GGA-PBEsol run on OH-terminated α-cristobalite SiO2(101) with 4.9 single Si-OH groups per nm², band of the bend of OH bonded to Hf (mixed with the torsion of OH bonded to Si; the higher in wavenumber of 2 such; one mode per cell) at the reacting site after the step O-Hf(C5H5)(OH)2* + H2O → O-Hf(OH)3* + CpH (earlier: HfCp(NMe2)3 binds at O-H and loses NMe2 as HNMe2, then H2O replaces the grafted group's NMe2 with OH, releasing HNMe2 (twice)), cell area 1.6 nm² (remark: not checked against measurements; the product may have lower forms; less sure, as it couples to atoms that were held; rough, from few k-points) finished: IR band intensity per simulation cell (sum over both field directions parallel to the surface) = 110 km/mol